DFT results

[rev-vdW-DF2] elementary step Rh(CO)2* + * → Rh(CO)* + CO* on Rh(211) (remark: this method puts whole depositions too far uphill): ΔE_r (each adsorbed species calculated separately) = -0.12 eV
[RPBE//r2SCAN+rVV10] Pt(111) with its terrace covered by 0.9 F per nm², etch step *PtF5 + *F → PtF6(g) (the Pt is an adatom, and takes F from the terrace), lateral cell area of 1.07 nm² (remark: not checked against measurements; its electronic state is in doubt): reaction energy to the adsorbed product in its most stable configuration found = -0.21 eV
[r2SCAN+rVV10] H-covered GaN(0001), strained by −3.0% in its plane, reaction H* + H* → H2(g) (recombinative desorption) at two neighbouring top atoms (Ga-H and Ga-H), H on three top atoms in four, 0.99 nm² cell (remark: not checked against measurements): reaction energy with products at infinite separation = 2.42 eV, energy of reaction to the adsorbed products (desorption not included) = 2.20 eV, E_des of the gaseous product = 0.22 eV
[r2SCAN+rVV10//rev-vdW-DF2] bond scission of adsorbed CH2C(C)O that gives CHC(C)O* and H* on molybdenum (110) (remark: not checked against measurements): ΔE_r (each adsorbed species calculated separately) = 0.02 eV
[rev-vdW-DF2] transfer of one hydrogen atom from adsorbed CH3C(C)CH2 to the Mo/N-terminated β-Mo2N(001) surface to leave adsorbed CH2C(C)CH2 (remark: not checked against measurements): ΔE_r (each adsorbed species calculated separately) = -0.52 eV
[optB88-vdW//rev-vdW-DF2] bond scission of adsorbed AlH3Cl that gives AlH3* and Cl* on ruthenium (0001) (remark: this method puts whole depositions too far uphill): ΔE_r (each adsorbed species calculated separately) = 0.34 eV
[optB88-vdW//rev-vdW-DF2] SiHI3_ads → SiI3_ads + H_ads on silicon-terminated NbSi2(10-12) (remark: not checked against measurements; an adsorbate has partly split): ΔE_r (each adsorbed species calculated separately) = -0.39 eV
[r2SCAN+rVV10//rev-vdW-DF2] SiHCl_ads → SiH_ads + Cl_ads on silicon-terminated TaSi2(10-12) (remark: not checked against measurements): ΔE_r (each adsorbed species calculated separately) = -0.47 eV
[r2SCAN+rVV10] OSG (SiCOH) with one methyl group per three Si atoms (modeled as Si30C10O55H30), reaction Si-O + NH3 → Si-NH2 + H-O of one molecule with one Si-O bond, for one representative 1.61 Å Si–O bond, attacked Si coordinated by 4 O, leaving O by 2 Si, Si–O–Si angle 132° (remark: this method missed its lab check on reaction energies; the glass is a bond-switching model): net reaction energy E_rxn (reference: molecule in vacuum and empty glass matrix, negative values favorable) = 0.91 eV
[RPBE//r2SCAN+rVV10] m-HfO2(-111) surface with mixed hydroxylation, 2.3 bridging and 2.3 terminal OH per nm², reaction O-H* + HfBr4 → O-HfBr3* + HBr (first ligand exchange), 1.31 nm² slab cell (remark: not checked against measurements; other bonds change too): ΔE_rxn from the separated reactants to the separated products = -0.11 eV, reaction energy to the adsorbed product state, referenced to the separated reactants, before desorption = -0.08 eV, E_des of the gaseous product = -0.04 eV
[RPBE//rev-vdW-DF2] reaction SiF* → F* + Si* on Mo/Si-terminated tetragonal MoSi2(110) (remark: not checked against measurements): ΔE_r (each adsorbed species calculated separately) = 0.23 eV
[rev-vdW-DF2] elementary step CH2CH* → CH2* + CH* on θ-CuAl2(001) with Al termination (remark: not checked against measurements): ΔE_r (each adsorbed species calculated separately) = -0.34 eV